{"formula": "tetragonal Ga5CoY", "sg": "P4/mmm, tetragonal", "case": "+4.5% biaxial strain parallel to (001)", "xc": "r²SCAN", "density of states within about 0.2 eV of the Fermi energy [states/eV per atom]": 0.316}
{"formula": "tetragonal molybdenum monoboride", "sg": "I4_1/amd, tetragonal", "case": "-2.4% biaxial strain parallel to (001)", "xc": "PBEsol", "remark": "doubtful: the average over energy may be far from the value at the Fermi level itself, and can even change the other way", "density of states within about 0.2 eV of the Fermi energy [states/eV per atom]": 0.319}
{"formula": "perovskite strontium cobaltite", "case": "-2.4% biaxial strain parallel to (001)", "experiment": "SrCoO3 (cubic perovskite, Pm-3m): ordered moment = 2.5 μB (single crystal, for Co, high-pressure synthesis)", "xc": "PBEsol", "density of states within about 0.2 eV of the Fermi energy [states/eV per atom]": 0.656, "spin polarisation of the electronic states near the Fermi level [%]": -73.87, "largest on-site spin moment [μB]": 1.871}
{"formula": "AgAlTe2", "sg": "Amm2", "case": "at 0.5 GPa", "xc": "PBE+D3(BJ)", "density of states within about 0.2 eV of the Fermi energy [states/eV per atom]": 0.241, "Fermi-surface average of vF [10⁵ m/s]": 9.044}
{"formula": "rutile vanadium dioxide", "case": "under uniaxial strain of +2.4% in the [001] direction", "xc": "PBEsol", "density of states within about 0.2 eV of the Fermi energy [states/eV per atom]": 0.525, "spin polarisation of the electronic states near the Fermi level [%]": 95.59, "largest on-site spin moment [μB]": 1.037, "E(ε) − E(0) [meV/atom]": 5.899, "uniaxial tensile stress (negative in compression) [GPa]": 8.275}
{"formula": "B1 silicon carbide", "experiment": "SiC (phase not stated): Young's modulus = 420 GPa (fibre); SiC (α, P63mc): shear modulus = 191 GPa (polycrystal, dynamic resonance)", "xc": "PBEsol", "density of states within about 0.2 eV of the Fermi energy [states/eV per atom]": 0.140, "Voigt–Reuss–Hill shear modulus [GPa]": 217.6, "Hill-averaged Young's modulus [GPa]": 509.4, "energy difference ΔE with respect to the P63mc phase [meV/atom]": 657.8}
{"formula": "rhombohedral Cd2NF", "sg": "R-3m, rhombohedral", "case": "under uniaxial strain of +0.5% in the [0001] direction", "xc": "r²SCAN", "density of states within about 0.2 eV of the Fermi energy [states/eV per atom]": 0.125}
{"formula": "orthorhombic Al6WTi", "sg": "Cmmm, orthorhombic", "xc": "SCAN", "density of states within about 0.2 eV of the Fermi energy [states/eV per atom]": 0.210}
{"formula": "trigonal Al6NiCo2", "sg": "P-3m1, trigonal", "xc": "LDA", "density of states within about 0.2 eV of the Fermi energy [states/eV per atom]": 0.584}
{"formula": "Janus MoSSe", "case": "with the lattice vectors of GeSSe", "xc": "r2SCAN+rVV10", "remark": "doubtful", "density of states within about 0.2 eV of the Fermi energy [states/eV per atom]": 0.400}
{"formula": "tetragonal TiHfN2", "sg": "P4/mmm, tetragonal", "case": "+1% biaxial strain parallel to (001)", "xc": "revPBE", "density of states within about 0.2 eV of the Fermi energy [states/eV per atom]": 0.443, "Fermi-surface average of vF [10⁵ m/s]": 6.935, "mean in-plane stress (negative in compression) [GPa]": 5.504}
{"formula": "CdMnO2", "sg": "R-3m", "case": "at 5 GPa", "xc": "PBE", "remark": "doubtful", "density of states within about 0.2 eV of the Fermi energy [states/eV per atom]": 0.166, "spin polarisation of the electronic states near the Fermi level [%]": 84.38}
{"formula": "orthorhombic Sn2CuPd", "sg": "Pnnm, orthorhombic", "xc": "LDA", "density of states within about 0.2 eV of the Fermi energy [states/eV per atom]": 0.381}
{"formula": "MnP-type nickel germanide", "case": "under uniaxial strain of +0.8% in the [100] direction", "xc": "LDA", "density of states within about 0.2 eV of the Fermi energy [states/eV per atom]": 0.304}
{"formula": "cubic AlAg2Li", "sg": "Fm-3m, cubic", "xc": "PBEsol", "density of states within about 0.2 eV of the Fermi energy [states/eV per atom]": 0.268, "Fermi-surface average of vF [10⁵ m/s]": 12.22, "Drude plasma energy ħω_p averaged over directions [eV]": 8.424, "⟨ρλ⟩ (orientational average) [10⁻¹⁶ Ω m²]": 8.636}
{"formula": "orthorhombic zirconium disilicide", "sg": "Fddd, orthorhombic", "case": "+3% biaxial strain parallel to (001)", "xc": "PW91", "density of states within about 0.2 eV of the Fermi energy [states/eV per atom]": 0.347}
{"formula": "1T-rhodium ditelluride", "xc": "PBE+D3(BJ)", "density of states within about 0.2 eV of the Fermi energy [states/eV per atom]": 0.537, "Fermi-surface average of vF [10⁵ m/s]": 6.645, "Drude plasma energy ħω_p averaged over directions [eV]": 5.659, "unscreened plasma energy in the basal plane [eV]": 6.088, "unscreened plasma frequency along c [eV]": 4.685, "⟨ρλ⟩ (orientational average) [10⁻¹⁶ Ω m²]": 11.80}
{"formula": "LuFeTe3", "sg": "Pm-3m", "case": "on the lattice of LaFeTe3", "xc": "LDA", "density of states within about 0.2 eV of the Fermi energy [states/eV per atom]": 1.377, "spin polarisation of the electronic states near the Fermi level [%]": -43.90, "largest on-site spin moment [μB]": 1.710}
{"formula": "Hf2Si", "sg": "R-3m", "case": "on the lattice of Ti2Si", "xc": "LDA", "density of states within about 0.2 eV of the Fermi energy [states/eV per atom]": 0.329}
{"formula": "δ-SnAu", "sg": "P6_3/mmc, hexagonal", "case": "uniaxially strained by +2% along [11-20], zero transverse strain", "xc": "WC", "density of states within about 0.2 eV of the Fermi energy [states/eV per atom]": 0.328, "Fermi-surface average of vF [10⁵ m/s]": 11.51}
{"formula": "rhombohedral OsZnAs2", "sg": "R3m, rhombohedral", "xc": "PBEsol", "density of states within about 0.2 eV of the Fermi energy [states/eV per atom]": 0.782, "Fermi-surface average of vF [10⁵ m/s]": 3.498}
{"formula": "tetragonal Co3Pt3MoTi", "sg": "P-4m2, tetragonal", "case": "with the lattice vectors of TiMoRu3Co3", "xc": "PBEsol", "density of states within about 0.2 eV of the Fermi energy [states/eV per atom]": 0.794, "spin polarisation of the electronic states near the Fermi level [%]": -8.07, "largest on-site spin moment [μB]": 0.562}
{"formula": "monoclinic Ti3WSi3Ge", "sg": "Pm, monoclinic", "xc": "r2SCAN+rVV10", "density of states within about 0.2 eV of the Fermi energy [states/eV per atom]": 0.451}
{"formula": "orthorhombic CoPdSi", "sg": "Amm2, orthorhombic", "xc": "PBEsol", "density of states within about 0.2 eV of the Fermi energy [states/eV per atom]": 0.750, "spin polarisation of the electronic states near the Fermi level [%]": -32.19, "largest on-site spin moment [μB]": 0.713}